Simulation summary

compound  space group  case  functional  remark  result
amorphous Al2O3 with 7.2 OH groups/nm²  -  C atom (in C2H5; bonded to 2 H and C, and to Al of the surface) of reacted ZnEt2 (split into C2H5Zn (on O) and C2H5 (on Al)), coverage 0.45 per nm²  r²SCAN ΔSCF on r²SCAN+rVV10 geometries  not checked against measurements; one small patch, and a learned potential made the glass; the surface is metastable, as it has a lower form; other products may be lower  core-level C 1s binding-energy shift (relative to C bonded to 2 H, C and Zn in gaseous ZnEt2) -1.42 eV; initial-state part of the C 1s shift (relative to C bonded to 2 H, C and Zn in gaseous ZnEt2) -0.84 eV; final-state (screening) part of the C 1s shift (relative to C bonded to 2 H, C and Zn in gaseous ZnEt2) -0.58 eV
H_fcc/Ru(0001) at θ_H = 1  -  surface Ru atom (bonded to H and 9 Ru, and to O of the adsorbate; level with the adsorbate-free surface's top heavy atom) beside reacted O3 (split into H2O2 (with H2 from the slab, on Ru) and O (on Ru)), coverage 0.99 per nm²  RPBE ΔSCF on r²SCAN+rVV10 geometries  other products may be lower  Fermi-referenced Ru 3d5/2 XPS binding energy calibrated to a single measured peak 280.02 eV; XPS chemical shift of Ru 3d5/2 from the substrate component 0.02 eV
amorphous InGaZnO4  -  O atom (bonded to 1 In, 1 Ga and 2 Zn; 3.23 Å from the defect) at an O vacancy (charge +2; the missing O was bonded to 2 In and 2 Zn; nearest metals Zn at 2.0 Å, In at 2.2 Å, In at 2.5 Å, Zn at 2.6 Å and Ga at 3.1 Å)  r²SCAN  such values missed their lab check; a learned potential made the glass; includes a lasting rearrangement of the glass  ¹⁷O C_Q 2.55 MHz; η (EFG) 0.15
β-trisilicon tetranitride  -  Hf-for-Si substitution, charge -1, spin 1/2, about Cs symmetry  PBEsol on HSE06 geometries  -  integrated spin density summed over all Hf sites 0.34 electrons; integrated spin density summed over all N sites 0.32 electrons; integrated spin density summed over all Si sites 0.34 electrons
amorphous SiO2 with 4.1 OH groups/nm²  -  C atom (in C8H20HfN2; bonded to 2 H, N and C; one of 4 alike) of the adsorbed product of the step O-H* + O-Hf(NEt2)3* → (O)2Hf(NEt2)2* + HNEt2 (earlier: Hf(NEt2)4 binds at O-H and loses NEt2 as HNEt2), coverage 0.69 per nm²  PBEsol ΔSCF on r²SCAN+rVV10 geometries  its lab check passed, but had no case like this; one small patch, and a learned potential made the glass; the surface is metastable, as it has a lower form; the product may have lower forms  EB(C 1s) (adsorbate-free surface E_vac = 0, calibrated to one experimental line) 290.55 eV
loss of one H atom from adsorbed CH2NC(CH3)NC to the Ni(111) surface, leaving CHNC(CH3)NC* and H*  -  -  rev-vdW-DF2  not checked against measurements  reaction energy with each species adsorbed separately -0.18 eV
antipolar orthorhombic (Pbca) HfO2 with Mg on 3.12% of the cation sites and compensating vacancies on 1.56% of the O sites  -  clamped to the polar phase's (111) plane at +3% biaxial strain, in its own lowest orientation, one quasi-random Hf31MgO63 cell  PBEsol  not checked against measurements  shortest edge length of the pseudo-cubic unit cell 5.074 angstrom; intermediate-length cell edge in the pseudocubic setting 5.106 angstrom; longest pseudocubic lattice parameter 5.288 angstrom
F interstitial in amorphous In-Zn-O (In:Zn = 1:1)  -  at a site where it rests at charge -1 as a fluoride ion, with F bonded to In at 2.02 Å, Zn at 2.05 Å, Fermi level at the conduction band minimum, against ½F2  HISS  a learned potential made the glass; not checked against measurements; one site in one model  formation energy in charge state -1 -2.94 eV
MoPt  Pmma  r2SCAN structure, axes b < a < c  r²SCAN + Boltzmann transport with a constant mean free path  this method missed its lab check; so anisotropic that a polycrystal's value can lie far from the mean  Hall carrier concentration nH at 295 K (from the magnitude of the mean RH) 4.37 ×10²² cm⁻³; Hall mobility at 295 K normalized to a 1 nm mean free path 1.44 cm²/Vs
the reaction WHCl4* + H* → WCl4* + H2* on W(110)  -  -  harmonic transition-state theory on r²SCAN+rVV10//rev-vdW-DF2  the same calculation in rev-vdW-DF2 missed its lab check on barriers; only an estimate, as no saddle converged  log10 of the site-normalized forward rate constant in s⁻¹ at unit coverages, 200 °C 0.3; log10 of the site-normalized forward rate constant in s⁻¹ at unit coverages, 300 °C 2.7; log10 of the site-normalized forward rate constant in s⁻¹ at unit coverages, 400 °C 4.5; log10 of the reverse rate constant in s⁻¹ at 300 °C, per site at unit coverages 9.0
the gas-phase reaction W(vinyl)F5 → WF5 + vinyl  -  -  ωB97M-V//PBE0-D3(BJ)  not checked against measurements  reaction enthalpy for bond cleavage at 298 K 222.3 kJ/mol; reaction free energy at 298 K and 1 bar 166 kJ/mol; reaction free energy at 500 K and 1 bar 128 kJ/mol; reaction free energy at 700 K and 1 bar 90 kJ/mol
reaction CH3CH2C(O)CHCCC* + O* → CH3CHC(O)CHCCC* + OH* on the Ir(211) surface  -  -  RPBE//rev-vdW-DF2  not checked against measurements  reaction energy with each species adsorbed separately 0.35 eV